Simulation summary

At the DFT (LDA) level, trigonal Al3PBi2 (space group P3m1) shows a cell volume per atom of 26.9 A^3/atom.

At the MACE-MPA-0 (machine-learned potential) level, rhombohedral GeSn4S5 (space group R-3m) shows a stiffness matrix element C44 of 36.48 GPa, a VRH Poisson's ratio of 0.334, a longitudinal wave velocity of the polycrystalline aggregate of 4.317 km s⁻¹, a transverse acoustic velocity vT in polycrystalline form of 2.156 km s⁻¹ and a θD from the mean sound velocity of 249.4 K.